Compound; Case; Functional; Remark; Result
amorphous SiO2 of ordinary density, built by bond switching; reaction Si-O + HF → Si-F + H-O of one molecule with one Si-O bond, at one 1.64 Å bond picked for a low product, with the attacked Si bonded to 4 O, and the leaving O to 2 Si at an angle of 143° to the bond; r²SCAN+rVV10; "barely checked against measurements; the glass is a bond-switching model; probably about 0.2 eV too low, to judge by coupled cluster on molecules"; "transition-state energy relative to the gas-phase molecule and pristine glass 0.55 eV; barrier to reaction from the molecule's energetically most favourable state beside the bond 0.93 eV"
clean Mo(110); "reaction Mo(CO)6 → Mo(CO)5* + CO* at a full inhibitor layer of 2,2,6,6-tetramethyl-3,5-heptanedione (enol) (bound by Hthd → C11H19O2* + ½ H2; 1.3 per nm²), surface cell area 1.54 nm²"; r²SCAN+rVV10; "not checked against measurements; from a constrained structure, not a true saddle; the top may be a constrained point on the way into the layer"; "apparent barrier (transition state vs. separated reactants) -0.41 eV; ΔETS = ETS(with inhibitor) − ETS(without inhibitor), best site on each surface 4.90 eV"
bare Ru(0001); "reaction Ru(EtCp)(dmpd) → C14H19Ru* + H* (by C-H scission; Ru(EtCp)(dmpd) = (2,4-dimethylpentadienyl)(ethylcyclopentadienyl)ruthenium) at a full inhibitor layer of butanethiol (bound by BuSH → C4H9S* + ½ H2; 5.7 per nm²), less one molecule per cell,, 1.57 nm² cell"; optB88-vdW//r²SCAN+rVV10; "not checked against measurements; a higher saddle may lie on the way"; "apparent barrier (transition state vs. separated reactants) 1.93 eV; surface reaction barrier starting from the adsorbed state 2.75 eV; ΔETS = ETS(with inhibitor) − ETS(without inhibitor), best site on each surface 2.98 eV"
amorphous Si3N4 with 4.3×10¹⁴ cm⁻² NH2 and 4.3×10¹⁴ cm⁻² NH; "reaction [C2H3O2]* + Hf(NEtMe)4 → NEtMe* + [C2H3O2]Hf(NEtMe)3 (Hf(NEtMe)4 = tetrakis(ethylmethylamido)hafnium) at a full inhibitor layer of acetic acid (bound by AcOH + NH2* → C2H3O2* + NH3; 4.3 per nm²), surface cell area 1.16 nm²"; ωB97M-V//r²SCAN+rVV10; "not checked against measurements; from a constrained structure, not a true saddle; its edge-sharing tetrahedra may be unusually reactive; one patch of a glass that a learned potential made; the slab has a lower form"; apparent barrier (transition state vs. separated reactants) 1.27 eV
clean TiN (100) facet; "reaction RuCp2 → C10H9Ru* + H* (by C-H scission, on the surface's metal atoms; RuCp2 = bis(cyclopentadienyl)ruthenium) at a full inhibitor layer of 3-hexyne (bound by hexyne → C6H9* + ½ H2; 2.8 per nm²), less one molecule per cell,, surface cell area 1.78 nm²"; optB88-vdW//r²SCAN+rVV10; not checked against measurements; "apparent barrier (transition state vs. separated reactants) 0.69 eV; surface reaction barrier starting from the adsorbed state 1.73 eV; ΔETS = ETS(with inhibitor) − ETS(without inhibitor), best site on each surface 0.02 eV; ΔE, separated reactants → adsorbed products 0.03 eV"
clean Cu(111); "reaction Hf(OtBu)4 → C16H35HfO4* + H* (by C-H scission; Hf(OtBu)4 = tetrakis(tert-butoxo)hafnium) at a full inhibitor layer of acetic acid (bound by AcOH → C2H3O2* + ½ H2; 6.7 per nm²), less one molecule per cell,, surface cell area 1.48 nm²"; rev-vdW-DF2//r²SCAN+rVV10; "not checked against measurements; the inhibitors move aside, over an unknown barrier"; "apparent barrier (transition state vs. separated reactants) 1.53 eV; surface reaction barrier starting from the adsorbed state 2.16 eV; ΔETS = ETS(with inhibitor) − ETS(without inhibitor), best site on each surface 1.06 eV; ΔE, separated reactants → adsorbed products 1.17 eV"
clean W(110); "reaction Hf(NEtMe)4 → Hf(NEtMe)3* + NEtMe* (Hf(NEtMe)4 = tetrakis(ethylmethylamido)hafnium) at a full inhibitor layer of 3-hexyne (bound by hexyne → C6H9* + ½ H2; 3.4 per nm²), less one molecule per cell,, surface cell area 1.48 nm²"; r²SCAN+rVV10; "not checked against measurements; from a constrained structure, not a true saddle"; "apparent barrier (transition state vs. separated reactants) 3.68 eV; surface reaction barrier starting from the adsorbed state 4.68 eV; ΔETS = ETS(with inhibitor) − ETS(without inhibitor), best site on each surface 6.95 eV"
a-HfO2 (6.7 OH/nm²); reaction OH* + Hhfac → hfac* + H2O (Hhfac = hexafluoroacetylacetone (enol)), surface cell area 1.19 nm²; HSE06-D3(BJ)//r²SCAN+rVV10; "r2SCAN+rVV10 missed its lab check on barriers; one patch of a glass that a learned potential made"; "apparent barrier (transition state vs. separated reactants) -1.44 eV; maximum activation energy from any minimum along the reaction path 0.09 eV"
a-Al2O3 (7.2 OH/nm²); "reaction Mo(CO)6 → Mo(CO)5* + CO at a full inhibitor layer of (dimethylamino)trimethylsilane (bound by SiMe3(NMe2) + H* → SiC3H9* + C2H7N; 2.7 per nm²), surface cell area 1.11 nm²"; optB88-vdW//r²SCAN+rVV10; "not checked against measurements; from a constrained structure, not a true saddle; one patch of a glass that a learned potential made; the slab has a lower form"; "apparent barrier (transition state vs. separated reactants) 1.31 eV; surface reaction barrier starting from the adsorbed state 2.14 eV"